Computed values

| formula | space group | system | functional | remark | result |
|---|---|---|---|---|---|
| Ge₃P₂Se₃ | R3m | (202̄5) facet | r2SCAN+D4 | - | surface energy per unit area 0.29 J/m² |
| Zn₂InSbN₄ | I4̄ | O_N center | a hydrogen-like model (on r2SCAN+rVV10's band mass) | a hydrogen-like estimate | dopant donor ionisation energy from the conduction-band edge 0.01 eV; energy separation between the deepest defect level and the nearest band edge 0.01 eV |